[r²SCAN] V_O defect in amorphous In-Y oxide, In/Y = 5/1 (remark: a learned potential made the glass; probably too shallow; leaves out levels buried in the valence band; some of its traps are shallow in r2SCAN, and may ionise in a larger cell): site-to-site standard deviation of the filled Kohn-Sham defect level, q = 0 = 0.23 eV
[HSE] H at an interstitial site in amorphous In-Al-Zn oxide (In:Al:Zn = 3:1:2 at. ratio) (remark: a learned potential made the glass; not checked against measurements; leaves out levels buried in the valence band; some of its traps are shallow in r2SCAN, and may ionise in a larger cell): site-to-site scatter (1σ) of the occupied KS defect level, charge state -1, hydroxyl and two trapped electrons = 0.42 eV